Computed values

a-InGaZnO4 model prepared by cooling at 270 K/ps, Zn atom (bonded to 5 O; 2.80 Å from the defect) at interstitial H (charge +1; as a hydroxyl; nearest metals Ga at 2.5 Å, Ga at 2.6 Å, Ga at 2.7 Å, In at 2.8 Å and Zn at 2.8 Å) | r²SCAN (remark: such values missed their lab check; a learned potential made the glass) | quadrupole coupling C_Q of ⁶⁷Zn: 18.1 MHz | field-gradient asymmetry η: 0.48